DFT results

trirutile VTa2O6(110) / r2SCAN / E_vac − EF 4.25 eV